When the gas-phase dissociative ionization e⁻ + AlCl2(OtBu) → AlCl2⁺ + OtBu + 2 e⁻ is calculated with B2GP-PLYP-D3(BJ)//ωB97X-D3(BJ) (remark: not checked against measurements), the thermochemical threshold energy at 0 K is 12.81 eV.
We ran r2SCAN+rVV10//rev-vdW-DF2 on the reaction Ta((CH3)3CNH)(NH)* → Ta((CH3)3CNH)N* + H* on N-terminated ε-TaN(10-11) (remark: this method puts whole depositions too far uphill) and found that its reaction energy (each species adsorbed separately) is -0.82 eV.
When a Ga atom (bonded to 5 O; 3.82 Å from the defect) at an O vacancy holding one H (charge +1; as H on metal; the missing O was bonded to 3 In and 1 Zn; nearest metals Zn at 2.0 Å, In at 2.2 Å, In at 2.5 Å, In at 2.5 Å and In at 3.6 Å) in amorphous phase of In-Ga-Zn-O with 3:1:2 cation stoichiometry is calculated with r2SCAN meta-GGA (remark: not checked against measurements; a learned potential made the glass; without the cell's charged background, about 0.2 eV higher per unit of positive charge; with the core hole its sign may differ), the initial-state Ga 1s binding-energy shift (relative to its element's mean in the defect-free film) is -0.15 eV and the initial-state Ga 1s binding-energy shift (relative to the same atom without the defect) is 0.18 eV.
When an N dangling bond (backed by two Ga and one Al) near the interface of Si$_{3}$N$_{4}$ on the polar faces of Al$_{0.25}$Ga$_{0.75}$N (1.0 Å into the Al0.25Ga0.75N from interface 2, the N face, (000-1), of Al0.25Ga0.75N against Si3N4, total charge 0, reaction: N-H + H′2 → N-H′ + HH′) is calculated with RPBE (remark: one path at one site in one model; an end point may not be fully relaxed; the path dips below its end; more than one step, with one saddle converged; not checked against measurements), the reverse barrier is 1.60 eV.
When the bond-cleaving attack of HF, accompanied by HCl, on the Si–N bond of the Si3N4 cluster model SiF$_{3}$-N(SiH$_{3}$)$_{2}$ in water (with 3 extra water molecules treated explicitly, 1 mol L⁻¹ preassembled etchant, via an associative pathway) is calculated with PBE0-D3(BJ)/SMD//B3LYP-D4 (remark: this method missed its lab check), the Gibbs energy of the reactant complex relative to the separated reactants (25 °C) is 36.0 kJ/mol, the Gibbs energy of the first transition state relative to the separated reactants (Si-F forms, 25 °C) is 49.0 kJ/mol, the Gibbs energy of the first intermediate relative to the separated reactants (adduct, 25 °C) is 35.3 kJ/mol, the Gibbs energy of the second transition state relative to the separated reactants (H transfer, 25 °C) is 38.8 kJ/mol, the Gibbs energy of the second intermediate relative to the separated reactants (adduct, 25 °C) is 4.9 kJ/mol and the Gibbs energy of the third transition state relative to the separated reactants (Si-O forms and H transfer, 25 °C) is 18.6 kJ/mol.
We ran transition-state theory on ωB97M-V//r2SCAN+rVV10 on the reaction [C4H12NSi]* + Mo(cht)(CO)3 → [C4H12NSi]Mo(cht)(CO)2* + CO (Mo(cht)(CO)3 = tricarbonyl(cycloheptatriene)molybdenum) at a full inhibitor layer of bis(dimethylamino)dimethylsilane (bound by SiMe2(NMe2)2 + H* → SiC4H12N* + C2H7N; 2.1 per nm²) on amorphous SiO2 with 4.1 OH per nm² (1.45 nm² cell, gas at 10 Pa) (remark: not checked against measurements; from a constrained structure, not a true saddle; one patch of a glass that a learned potential made; the reference layer relaxed to a lower form; the slab has a lower form; with estimated vibrations) and found that its log10 of the net rate per site in s⁻¹, ignoring competing reactions (150 °C) is -6.2, its log10 of the net rate per site in s⁻¹, ignoring competing reactions (250 °C) is -5.3 and its log10 of the net rate per site in s⁻¹, ignoring competing reactions (350 °C) is -4.7.
When the transition state of the gas-phase reaction Mo(cyclo[CH2CHCHCHCHCHCH])(CO)2 + Si(OH)2(OSiH3)2 → MoH(cyclo[CH2CHCHCHCHCHCH])(OSi(OH)(OSiH3)2)(CO)2 (singlet path; second reactant: a molecular model of a geminal silanol; surface modeled: silica) is calculated with ωB97X-D3(BJ), the H-O distance (breaking bond) is 1.40 Å, the H-O Mayer bond order (breaking bond) is 0.23, the Mo-H distance (forming bond) is 1.70 Å, the Mo-H Mayer bond order (forming bond) is 0.53, the Mo-O distance (forming bond) is 2.19 Å and the Mo-O Mayer bond order (forming bond) is 0.35.
We ran HISS on Mo in an interstitial position in monoclinic hafnium dioxide (μ$_{tot}$(q = 0) = 0 μB, μ$_{tot}$(q = -1) = 1 μB, q = 0 in a metastable atomic configuration) (remark: a lower electronic state was found; the carrier changes its orbital on the way; from an extrapolated curve; such barriers missed their lab check, and real ones can be far lower) and found that its classical capture barrier from the configuration-coordinate curves (electron capture at charge 0) is 0.05 eV.
When the reaction O-H* + HfCl4 → O-HfCl3* + HCl at a full inhibitor layer of aniline (bound by aniline + OH* → C6H6N* + H2O; 2.7 per nm²), less one molecule per cell, on amorphous MoO$_{3}$ with 4.1 × 10¹⁴ OH/cm² (model of Mo native oxide) (1.46 nm² slab cell, gas phase at 10 Pa) is calculated with transition-state theory on optB88-vdW//r2SCAN+rVV10 (remark: not checked against measurements; a structure isn't fully relaxed; from a constrained structure, not a true saddle; one patch of a glass that a learned potential made; with estimated vibrations), the log10 of the net rate per site in s⁻¹, ignoring competing reactions (150 °C) is 4.2, the log10 of the net rate per site in s⁻¹, ignoring competing reactions (250 °C) is 4.1 and the log10 of the net rate per site in s⁻¹, ignoring competing reactions (350 °C) is 4.1.
We ran ωB97X-D3(BJ) on gaseous FeOBr⁺ (quintet, cation of: bromooxoiron) and found that its Hirshfeld charge on the Fe atom is 0.88 e, its Hirshfeld charge on the O atom is -0.09 e, its Hirshfeld charge on the Br atom is 0.20 e, its Hirshfeld spin population on the Fe atom is 3.29, its Hirshfeld spin population on the O atom is 0.47 and its Hirshfeld spin population on the Br atom is 0.24.
We ran r2SCAN-D4//PBE0-D3(BJ) on the gas-phase reaction Pt(iPr-fmd)2 → Pt(iPr-fmd) + iPr-fmd (iPr-fmd: N,N'-diisopropylformamidinato) (remark: not checked against measurements) and found that its bond dissociation enthalpy at 298 K is 435.7 kJ/mol.
When the ligand-exchange pathway from MoCl$_{4}$ + AlH$_{3}$ to MoHCl$_{3}$ + AlH$_{2}$Cl in the gas phase is calculated with ωB97X-D3(BJ), the reaction entropy at 298 K and 1 bar is 26.6 J/(mol K) and the zero-point contribution to the reaction enthalpy is 4.0 kJ/mol.
When B trapped at a vacancy of Ru in RuSi (Pm-3m) (B next to 2 Si and 4 Ru, host Si displaced off the lattice sites) is calculated with r2SCAN+rVV10 on rescaled r2SCAN geometries (remark: not checked against measurements), the binding energy of interstitial B to the vacancy (positive if they attract, without zero-point energy) is 0.72 eV and the binding energy of interstitial B to the vacancy (positive if they attract, with zero-point energy from r2SCAN) is 0.73 eV.
When the gas-phase silylation reaction AlH(CH$_{3}$)$_{2}$ + SiH$_{2}$Cl$_{2}$ → AlH(SiHCl$_{2}$)(CH$_{3}$) + CH$_{4}$ is calculated with ωB97M-V//ωB97X-D3(BJ) (remark: not checked against measurements), the reaction enthalpy at 298 K is 1.7 kJ/mol, the Gibbs energy of reaction at 100 °C and 1 bar is 4.4 kJ/mol, the Gibbs energy of reaction at 200 °C and 1 bar is 5.8 kJ/mol, the Gibbs energy of reaction at 300 °C and 1 bar is 7.4 kJ/mol and the Gibbs energy of reaction at 400 °C and 1 bar is 9.1 kJ/mol.
We ran B2GP-PLYP-D3(BJ)//ωB97X-D3(BJ) on the gas-phase EI fragmentation RuF3(OH) + e⁻ → [RuF2(OH)]⁺ + F + 2e⁻ (remark: not checked against measurements; a ground state's spin is unsure) and found that its thermochemical threshold energy at 0 K is 13.10 eV.
We ran rev-vdW-DF2 on gaseous W(C5H4tBu)2H2 (from the crystal with space group P-1, 2 formula units per primitive cell, hypothetical packing copied from the Mo analogue) and found that its dipole moment is 0.96 D and its mean W-C bond length is 2.298 Å.
We ran optB88-vdW//rev-vdW-DF2 on the reaction MoCp(CO)2(NO)* → Mo(cyclo[CCHCHCHCH])(CO)2(NO)* + H* on Mo(110) (remark: the same calculation in rev-vdW-DF2 missed its lab check; it probably has a faster way to split) and found that its activation barrier from the adsorbed reactant is 2.04 eV and its energy of the transition state relative to the gas-phase reactant is -3.92 eV.
We ran r2SCAN meta-GGA on F in an interstitial position in LiNbO3-type lithium metatantalate and found that its distance from the F atom to its nearest neighbour, Li (charge -1) is 1.81 Å.
We ran scalar-relativistic CCSD(T) on an isolated neutral Al–Tl atom pair (collision: head-on, energy: CM frame, electronic state: lowest found) (remark: not checked against measurements; lacks spin-orbit coupling, which matters here) and found that its distance of closest approach (at 1 eV) is 2.027 Å, its distance of closest approach (at 3 eV) is 1.874 Å, its distance of closest approach (at 10 eV) is 1.624 Å, its distance of closest approach (at 30 eV) is 1.354 Å and its distance of closest approach (at 100 eV) is 1.066 Å.
When perovskite-phase BaTiO$_{3}$ (fully relaxed, R3m, pseudocubic setting, a ≤ b ≤ c) is calculated with r2SCAN+rVV10, the lattice constant a is 4.005 Å, the lattice constant b is 4.005 Å, the lattice constant c is 4.007 Å and the volume per formula unit is 64.27 Å³.
When dissociative electron capture by gaseous ReF$_{5}$ to give ReF$_{4}$ + F⁻ is calculated with r2SCAN-D4//ωB97X-D3(BJ) (remark: not checked against measurements), the thermochemical threshold energy at 0 K is 0.97 eV.
When CH$_{2}$C(O)CHCO(ads) → CHC(O)CHCO(ads) + H(ads) on the Ru(10$\bar{1}$1) surface is calculated with RPBE//rev-vdW-DF2 (remark: not checked against measurements), the reaction energy (each species adsorbed separately) is 0.16 eV.
When an O atom (bonded to 2 In and 1 Ga; 2.96 Å from the defect) at an O vacancy holding one H (charge -1; as H on metal; the missing O was bonded to 2 In and 1 Zn; nearest metals Zn at 1.8 Å, In at 2.3 Å, In at 2.3 Å, Ga at 3.2 Å and Ga at 3.7 Å) in low-density amorphous InGaZnO$_{4}$ (4.75 g/cm³) is calculated with r2SCAN meta-GGA (remark: such values missed their lab check; a learned potential made the glass; metals trap two of the electrons, and in HSE06 such forms are almost never as stable as charge +1; the sign means little, as η is near 1), the quadrupole coupling C_Q of ¹⁷O is 5.36 MHz and the field-gradient asymmetry η is 0.92.
We ran rev-vdW-DF2 on CF$_{3}$C(O)$_{2}$CHC(CF$_{3}$)O(a) → CHC(CF$_{3}$)O(a) + CF$_{3}$C(O)O(a) on the rhodium (211) surface (remark: not checked against measurements) and found that its reaction energy (each species adsorbed separately) is -1.03 eV.
When CF$_{3}$C(O)$_{2}$CHC(CF$_{3}$)O(a) → CHC(CF$_{3}$)O(a) + CF$_{3}$C(O)O(a) on the copper (111) surface is calculated with RPBE//rev-vdW-DF2 (remark: not checked against measurements), the reaction energy (each species adsorbed separately) is -1.10 eV.
When the reaction N-H* + Hf(NMe2)4 → N-Hf(NMe2)3* + HNMe2 (Hf(NMe2)4 = tetrakis(dimethylamido)hafnium) at a full inhibitor layer of 1,2,4-triazole (bound by triazole + NH2* → C2H2N3* + NH3; 3.4 per nm²), less one molecule per cell, on a-Si$_{3}$N$_{4}$ with an areal density of 4.3 per nm² for NH$_{2}$ and 4.3 per nm² for NH (supercell area of 1.16 nm²) is calculated with optB88-vdW//r2SCAN+rVV10 (remark: not checked against measurements; its edge-sharing tetrahedra may be unusually reactive; one patch of a glass that a learned potential made; the slab has a lower form), the transition-state energy (relative to the separated reactants) is -0.29 eV, the activation barrier (from the adsorbed state) is 1.16 eV, the shift of the transition-state energy by the inhibitor (inhibited less uninhibited surface, each at its best site) is 0.65 eV, the reaction energy (from the separated reactants to the adsorbed products) is -0.47 eV and the reaction energy (from the separated reactants to the separated products) is -0.47 eV.
When titanium-doped tetragonal-phase Hf$_{0.5}$Zr$_{0.5}$O$_{2}$ (P42/nmc), doping level 6.25% of cation sites (polar-phase (111) in-plane lattice, ε$_{∥}$ = +3%, this phase in its lowest-energy epitaxial orientation, single quasirandom Hf$_{15}$Zr$_{15}$Ti$_{2}$O$_{64}$ supercell) is calculated with DFT-LDA (remark: not checked against measurements; the tetragonal cell is distorted, and is tetragonal only on average), the mean optical permittivity is 5.38.
We ran LAK + defect scattering theory on vanadium at a substitutional site in wolfram (W) (Im$\bar{3}$m) (remark: spin-orbit coupling would change it) and found that its residual resistivity in the dilute limit is 0.207 μΩ cm per at.%.
We ran DFT-LDA on GaN (wurtzite), Lu content 8.33% of cation sites (ε = -2% (biaxial), (0001) film, Ga$_{44}$Lu$_{4}$N$_{48}$ SQS supercell, collective wurtzite-to-wurtzite inversion via the layered-hexagonal geometry) (remark: the same calculation in r2SCAN+rVV10 missed its lab check; real films switch at far lower fields) and found that its intrinsic coercive field from the path's steepest slope (forward) is 51.5 MV/cm and its intrinsic coercive field from the path's steepest slope (backward) is 52.7 MV/cm.
We ran r2SCAN + a Boltzmann size-effect model on Nb$_{2}$B$_{3}$ (Cmcm) ((110)-oriented single crystal, current in the (110) plane at 90° to [001], completely diffuse boundary scattering at the surfaces) (remark: not checked against measurements; its bulk resistivity comes from a calculation that missed its lab check) and found that its square-wire resistivity at 295 K (5 nm wide) is 46.2 μΩ cm, its square-wire resistivity at 295 K (10 nm wide) is 31.2 μΩ cm and its square-wire resistivity at 295 K (20 nm wide) is 23.6 μΩ cm.
When the gas-phase reaction MnCp(CO)2(SMe2) → MnCp(CO)2 + Me2S is calculated with a collision-limit estimate on ωB97M(2)//PBE0-D3(BJ) (remark: not checked against measurements; far from the other functionals; a ground state's spin is unsure), the log10 of an upper bound on the high-pressure rate constant in s⁻¹ (200 °C) is -6.2, the log10 of an upper bound on the high-pressure rate constant in s⁻¹ (300 °C) is -1.6 and the log10 of an upper bound on the high-pressure rate constant in s⁻¹ (400 °C) is 1.6.
When interstitial Cs in a-SiCN:H with 39 at.% H (net charge +1, mean of the cells) is calculated with r2SCAN meta-GGA (remark: not checked against measurements; the glass is a bond-switching model), the barrier to migrate 10 Å from its lowest site is 1.08 eV.